{"compound": "Cu3Rh2", "space_group": "No. 139", "system": "16 GPa", "method": "TASK", "remark": "doubtful", "total magnetic moment per atom [μ_B/atom]": 0.3}
{"compound": "Ag8SF6", "space_group": "No. 148", "system": "+0.5% (10-10) biaxial strain", "method": "r2SCAN+rVV10", "volume [Å3/atom]": 16}
{"compound": "YCaTeSe", "space_group": "No. 8", "method": "r2SCAN meta-GGA", "volume [Å3/atom]": 28}
{"compound": "MoW2TaP4", "space_group": "No. 187", "method": "PBEsol+DMFT", "largest screened d-shell local moment in the paramagnetic phase [μ_B]": 0.077, "instantaneous d-shell moment (maximum over sites) [μ_B]": 1.719, "quasiparticle mass enhancement 1/Z": 1.025}
{"compound": "AuSrAs", "space_group": "No. 187", "system": "lattice fixed to that of SrAuP", "method": "vdW-DF-cx", "density of states within about 0.2 eV of the Fermi energy [states/eV per atom]": 0.232}
{"compound": "CSi11", "space_group": "P-4m2", "method": "HSE06 hybrid DFT", "calculated direct gap E_g,dir [eV]": 0.441}
{"compound": "AlInGe2", "space_group": "No. 123", "method": "DFT-LDA", "remark": "doubtful", "density of states within about 0.2 eV of the Fermi energy [states/eV per atom]": 0.400, "average Fermi velocity [10⁵ m/s]": 10.37}
{"compound": "NbZrSe2Te2", "space_group": "No. 10", "method": "HSE06+D3(BJ)", "remark": "without LO-TO splitting", "ω_max(Γ) [cm⁻¹]": 285}